Calculated properties

Crystal  Space group  Case  Method  Remark  Theoretical band gap [eV]
ScAlN2  Cm, monoclinic  -  LDA  -  0.4
Y2Sc2BiS3  Cmmm, orthorhombic  -  SCAN  -  0.0
GaBr2  C2/m, monoclinic  under 6 GPa  r2SCAN+rVV10  -  2.9
Hf4NbWSe6Te6  P1, triclinic  -  PBEsol+DMFT  -  0.0
MnFe3Co2Ni2  Amm2, orthorhombic  under 15 GPa  SOGGA11  -  0.0
WSe3  P4/mbm  -  GFN1-xTB (tight binding)  doubtful: it relaxed to a cell whose proportions differ from the given one's by over 8%  0.5
Na4GaBr5  C2/m, monoclinic  constrained to the Na4GaI5 lattice  PBEsol  -  3.3
Na2Li2TiS2O2  C2/m, monoclinic  under 8 GPa  HSE06  -  0.9